formula	space group	theory	result
(001) Ba2HfO4 surface	I4/mmm, tetragonal	r2SCAN	molecular adsorption energy of H2O with the functional used -0.95 eV
Ti3Tc2In	P4/mmm, tetragonal	r2SCAN	magnetic moment per atom 0.00 Bohr magnetons per atom
(001) TiNiAs2 surface	Pnma, orthorhombic	r2SCAN	adsorption energy E_ads of F at the r2SCAN level -0.812 eV
Y5Si4	Pnma, orthorhombic	r2SCAN	max. atomic moment 0.10 Bohr magnetons; volume magnetization μ0M 0.03 T; spin polarization ratio at the Fermi energy (absolute value) 35 %